{"compound": "Co₉ThSi₂", "space_group": "#141", "system": "neutral V_Si center, 24-atom supercell", "method": "DFT (r2SCAN)", "remark": "doubtful", "total spin magnetic moment of the cell [μ_B]": 26.7}
{"compound": "ordered In₀.₇₅Ga₀.₂₅Te₀.₂₅Se₀.₇₅", "space_group": "#31", "system": "neutral Ga_Se center (site 3 of 3), 32-atom supercell, referenced to the pure elements", "method": "rVV10", "defect formation energy [eV]": 2.41}